DFT results

transition-state theory on ωB97M-V//r2SCAN+rVV10 predicts that the ligand transfer F* + Hacac → acac* + HF, which hands acac to a top Si atom (originally bonded to 3 O and 1 F) on α-cristobalite SiO2(101) with 4.9 F per nm² (1.63 nm² cell) (remark: r2SCAN+rVV10 missed its lab check on barriers; the products lie above the transition state) has a log10 of the rate of crossing the barrier in s⁻¹ (from the gas at 1 Torr, per free site, 150 °C) of -8.4, a log10 of the rate of crossing the barrier in s⁻¹ (from the gas at 1 Torr, per free site, 250 °C) of -6.9, a log10 of the rate of crossing the barrier in s⁻¹ (from the gas at 1 Torr, per free site, 350 °C) of -5.8, a log10 of the rate constant of crossing the barrier in s⁻¹ (from the adsorbed state, 150 °C) of -2.0, a log10 of the rate constant of crossing the barrier in s⁻¹ (from the adsorbed state, 250 °C) of 0.6 and a log10 of the rate constant of crossing the barrier in s⁻¹ (from the adsorbed state, 350 °C) of 2.4.
transition-state theory on r2SCAN+rVV10 predicts that the etch step (*Ge)2GeF2 + HF(g) → (*Ge)GeF3 + *GeH (HF breaking the Ge-Ge back bond; once the site has reacted with 1 F2) on F-terminated Ge(111) (one F per surface Ge atom) (periodic slab with a lateral area of 1.25 nm²) (remark: this method missed its lab check on barriers; an adsorbed atom starts beneath the surface; other bonds change too) has a log10 of the rate of crossing the barrier in s⁻¹ (from the gas at 1 Torr, per free site, 25 °C) of -12.5, a log10 of the rate of crossing the barrier in s⁻¹ (from the gas at 1 Torr, per free site, 250 °C) of -5.5, a log10 of the rate of crossing the barrier in s⁻¹ (from the gas at 1 Torr, per free site, 600 °C) of -1.6, a log10 of the rate constant of crossing the barrier in s⁻¹ (from the adsorbed state, 25 °C) of -8.9, a log10 of the rate constant of crossing the barrier in s⁻¹ (from the adsorbed state, 250 °C) of 0.6 and a log10 of the rate constant of crossing the barrier in s⁻¹ (from the adsorbed state, 600 °C) of 5.7.
transition-state theory on HSE06-D3(BJ)//r2SCAN+rVV10 predicts that the reaction Si2H6(g) → Si2H5* + H* (dissociative adsorption) at the two atoms of one dimer (bare Si and bare Si) on clean Si0.25Ge0.75(001)-2×1 (2.51 nm² cell) (remark: r2SCAN+rVV10 missed its lab check on barriers; one random arrangement of the alloy) has a log10 of the rate of crossing the barrier in s⁻¹ (from the gas at 1 Torr, per free site, 500 °C) of 4.4, a log10 of the rate constant of crossing the barrier in s⁻¹ (from the adsorbed state, 300 °C) of 10.8, a log10 of the rate constant of crossing the barrier in s⁻¹ (from the adsorbed state, 400 °C) of 11.0 and a log10 of the rate constant of crossing the barrier in s⁻¹ (from the adsorbed state, 500 °C) of 11.2.
transition-state theory on rev-vdW-DF2//r2SCAN+rVV10 gives the reaction SiHCl3(g) → SiHCl2* + Cl* (dissociative adsorption) at two neighbouring top atoms (bare C and bare C) on otherwise H-covered 4H-SiC(000-1) (0.98 nm² cell) (remark: r2SCAN+rVV10 missed its lab check on barriers; a spin crossing wasn't calculated; its electronic state is in doubt) a log10 of the rate of crossing the barrier in s⁻¹ (from the gas at 1 Torr, per free site, 1100 °C) of 1.7, a log10 of the rate of crossing the barrier in s⁻¹ (from the gas at 1 Torr, per free site, 1350 °C) of 1.8, a log10 of the rate of crossing the barrier in s⁻¹ (from the gas at 1 Torr, per free site, 1600 °C) of 1.9 and a log10 of the rate constant of crossing the barrier in s⁻¹ (from the adsorbed state, 1100 °C) of 10.9.